First-principles data

Sc7PtPdBi7Sr16O48 (P1), (112)-oriented surface / r2SCAN (remark: may be polar) / E_surf 1.32 J m-2
Be8BCl3F16 (P6/m), (10-12)-oriented surface / r2SCAN / E_surf 0.33 J m-2
CaRbCl3 (Pnma), (101)-oriented surface / r2SCAN+rVV10 / E_surf 0.34 J m-2
BeS (R3m), (10-11)-oriented surface / r2SCAN / E_surf 0.78 J m-2
Ni3Sc (Pmc2_1), (121)-oriented surface / r2SCAN / E_surf 2.10 J m-2
Tm3Pt3Ga8 (Immm), (123) surface / r2SCAN / E_surf 1.26 J m-2
GaBeCuSe3 (Cm), (51-2)-oriented surface / r2SCAN / E_surf 0.46 J m-2
MgZn2O3 (P21/c), (10-1) surface / r2SCAN / E_surf 1.09 J m-2
GaTaSi (Fdd2), (100)-oriented surface / r2SCAN / E_surf 2.12 J m-2
InBa2As2F (P4_2/mcm), (100)-oriented surface / r2SCAN+rVV10 / E_surf 0.62 J m-2
Hf2S (P6_3/mmc), (10-13)-oriented surface / r2SCAN+rVV10 / E_surf 1.78 J m-2
Al3Co3Si (R-3m), (11-20)-oriented surface / r2SCAN / E_surf 1.88 J m-2